Simulation summary

compound	symmetry	theory	remark	energy of mixing from HfIrSn and ZrIrSn in the Pnma structure [meV/atom]
monoclinic intermetallic Hf3ZrIr4Sn4	Pm, #6	MS-PBEl	doubtful: it includes the strain energy of another functional's geometry	0.666